Within r2SCAN+D3(BJ)+SOC, Cs₂SCl₄Br₂(101) [I4/mmm, no. 139] (11.9 Å film) is found to have a surface energy σ of 0.2 J m-2. Within HSE06 hybrid DFT, La₂RhSn₄(110) [Amm2, no. 38] (4.8 Å film) (remark: doubtful: it includes the strain energy of another functional's geometry) is found to have a surface energy σ of 0.9 J m-2. Within DFT (PBEsol), ZrPtGe(11-20) [P6₃mc, no. 186] (8.6 Å film) is found to have a surface energy σ of 2.0 J m-2. NbW₄Mo(11-20) [P3m1, no. 156] (4.5 Å film) was studied in HSE06 hybrid DFT (remark: doubtful: it includes the strain energy of another functional's geometry), where its surface energy σ equals 3.4 J m-2. Within DFT-LDA, SrCrNiP₂(100) [I-4m2, no. 119] (7.6 Å film) (remark: doubtful: it includes the strain energy of another functional's geometry) is found to have a surface energy σ of 1.8 J m-2. Within DFT (PBEsol), CsRbTlSb(100) [Imm2, no. 44] (4.6 Å film) is found to have a surface energy σ of 0.3 J m-2. Within N12, Ca₃WN₃(0001) [P6₃/m, no. 176] (12.5 Å film) (remark: doubtful: it includes the strain energy of another functional's geometry) is found to have a surface energy σ of 0.6 J m-2. Within r2SCAN meta-GGA, the (001) surface of SrPS4 [P-1] (14.9 Å film) is found to have a surface energy σ of 0.2 J m-2.